Calculated properties

The (010) surface plane of Cs₂BaI₄ in C2/m (thickness t = 10.2 Å) was studied in HSE, where its ionisation energy equals 6.39 eV.
Within r²SCAN, YScCTe in P6₃mc is found to have an atomic volume of 20.4 Å3/atom.
Within SG4, RuPdZnGa in F4̄3m is found to have an electronic density of states near the Fermi level (within about 0.4 eV) of 0.371 states/eV per atom.
A neutral Bi vacancy in Ti4SnBiN2 in P-6m2 (32-atom cell, from the pure elements) was studied in GGA-PBEsol (remark: doubtful), where its E_form equals 0.69 eV.
The (010) surface of Sr8RhAu2 in C2/m (9.6 Å film) was studied in BEEF-vdW, where its specific surface energy equals 0.37 J m⁻².
Within rVV10, a sheet of MnPd2O6 in P-31m (1 layer) is found to have a formation energy of -0.84 eV/atom.
Within r²SCAN, As substituting for Te (site 2 of 4) in Pb3Sn2SeTe4 in Cm (1 in 12) is found to have an a-axis length of 7.721 angstrom, a b lattice parameter of 4.498 angstrom, a c-axis length of 18.66 angstrom, an average distance from the dopant site to its 6 nearest neighbors of 3.002 angstrom and a relative variation of the volume per atom of -2.112 %.
Within PET-OMAD-S (machine-learned potential), YPtAg2 in I4/mmm is found to have an atomic volume of 18.2 Å3/atom.